First-principles data

Task: estimate the LDA result for WMoSeTe3 (P-6m2).
Answer: calculated direct gap Eg,dir 0.419 eV

Task: estimate the r2SCAN+D3(BJ) result for SbGaSe2Te (R3m) (at 8 GPa).
Answer: V/N 22.5 Å3/atom

Task: estimate the MS-B86bl result for Ir₃MnO₈ (R3̄m, No. 166) (+1% strain applied along the [112̄0] axis).
Answer: magnetic moment 0.19 μ_B/atom

Task: estimate the r2SCAN result for Pt₄Te (P4̄2₁c, No. 114) (constrained to the Pt₄Se lattice).
Answer: mean distance to the closest neighbouring atom 2.589 Å and mean Te-site bond distance (CN = 8) 2.592 Å

Task: estimate the r2SCAN result for lithium tin trichloride (Pm, No. 6).
Answer: electron band mass 0.64 m_0

Task: estimate the MACE-MPA-0 (machine-learned potential) result for MgSc2GeN4 (I-42m) (-1.5% uniaxial strain along [100]).
Answer: elastic strain energy 0.708 meV per atom and uniaxial stress σ (positive in tension) -1.089 GPa

Q: What does HSE06 give for dolomite-type CdMgC2O6 (R-3) (remark: doubtful)?
A: The hole effective mass (harmonic mean over directions) is 2.669 m_0.

Q: What does PET-MAD-S 1.6 (machine-learned potential) give for MgBa₂P₂ (Cmc2₁, No. 36) (remark: without LO-TO splitting)?
A: The maximum zone-center phonon frequency (no LO-TO splitting) is 289 cm-1.

Task: estimate the HSE06 result for BiNa₂Cs (R3̄m, No. 166).
Answer: heat of formation -0.43 eV atom⁻¹

Task: estimate the r2SCAN result for CoRu₂Mo (Pmm2, No. 25).
Answer: heat of formation 0.08 eV atom⁻¹

Q: What does HSE06 give for MnSn (C2/m)?
A: The D(E) averaged from about 0.2 eV below to about 0.2 eV above EF is 0.397 states/eV per atom, the DOS spin polarization near EF is -17.12 % and the highest spin moment of any atom is 4.367 Bohr magnetons.

Q: What does GFN1-xTB (tight binding) give for Ga₄NP₃ (P3m1, No. 156)?
A: The V/N is 20.3 Å3/atom.

Q: What does HSE06 give for PuGe₃ (P4/mmm, No. 123)?
A: The calculated band gap is 0.00 eV.

Q: What does PBEsol give for CuCoY₄S₂ (Amm2, No. 38)?
A: The heat of formation is -1.19 eV atom⁻¹.

Task: estimate the PBEsol result for Ti2Cr2AlC3 (P63/mmc).
Answer: D(E) averaged from about 0.4 eV below to about 0.4 eV above EF 0.557 states/eV per atom, DOS spin polarization near EF 19.01 % and highest spin moment of any atom 0.910 Bohr magnetons

Q: What does r2SCAN give for Sn₇Ge₅Pb₂ (Cm, No. 8)?
A: The heat of formation is 0.09 eV atom⁻¹.

Task: estimate the SevenNet-l3i5 (machine-learned potential) result for ZnPt₆Fe (P4/mmm, No. 123).
Answer: heat of formation -0.28 eV atom⁻¹

Q: What does HSE06+BSE give for thallium fluoride (P6₃/mmc, No. 194)?
A: The ground-state direct-exciton binding energy is 0.628 eV, the optical gap (lowest bright exciton) is 3.309 eV and the refractive index at 589 nm including excitonic effects is 2.271.
Measurements on TlF (Pbcm) find a refractive index of 2.055 (at 589 nm).

Task: estimate the PBEsol result for SrBa₂I₆ (P6̄2m, No. 189) (-0.8% strain applied along the [112̄0] axis).
Answer: calculated band gap 2.66 eV

Q: What does r2SCAN give for Hf2IrPtCu2Al2 (Fmm2)?
A: The V/N is 15.5 Å3/atom.

Q: What does SCAN+rVV10 give for PdPt₂Ni₂Ru (P4/mmm, No. 123) (under biaxial strain of +2% in the (001) plane, other dimensions fixed) (remark: doubtful)?
A: The D(E) averaged from about 0.2 eV below to about 0.2 eV above EF is 1.049 states/eV per atom, the DOS spin polarization near EF is -48.38 % and the highest spin moment of any atom is 0.969 Bohr magnetons.

Task: estimate the r2SCAN+rVV10 result for Pt₅RhMg₆ (Cmmm, No. 65).
Answer: D(E) averaged from about 0.4 eV below to about 0.4 eV above EF 0.233 states/eV per atom

Task: estimate the r2SCAN result for silver indium selenide (P4/mmm, No. 123).
Answer: D(E) averaged from about 0.4 eV below to about 0.4 eV above EF 0.379 states/eV per atom and energy relative to the R3̄m ordering 68.44 meV per atom

Q: What does r2SCAN+D3(BJ) give for C₃₄H₂₂S₄ (C2/m, No. 12) (at 1 GPa)?
A: The calculated band gap is 0.89 eV.